First-principles data

PET-MAD-S 1.6+D3(BJ) (machine-learned potential) gives Rb3AuI2 (I4/mmm, tetragonal) a ΔEf of -1.33 eV per atom. rVV10 gives a sheet of Fe2Ga2S5 (P6_3/mmc, hexagonal) (1 monolayer) (remark: not the ground state) a ΔEf of -0.51 eV per atom. DFT (PBEsol) gives Mo2CoRh3Cu2 (C222, orthorhombic) (remark: doubtful: it relaxed to a cell whose proportions differ from the given one's by over 8%) a ΔEf of -0.07 eV per atom. SCAN+rVV10 predicts that ZrRuRhGa (F-43m, cubic) (remark: doubtful: it includes the strain energy of another functional's geometry) has a ΔEf of -0.88 eV per atom. r2SCAN meta-GGA predicts that Ni2CuIn2 (P3m1, trigonal) has a ΔEf of -0.07 eV per atom. rev-vdW-DF2 predicts that Sb8Se5STe6 (Cm) has a ΔEf of -0.18 eV per atom. PET-OMat-S (machine-learned potential) gives Ag3SnSb (P21/m) a ΔEf of 0.04 eV per atom. DFT-LDA predicts that ScSbSe2Te (Cm, monoclinic) (remark: doubtful: it includes the strain energy of another functional's geometry) has a ΔEf of -0.84 eV per atom.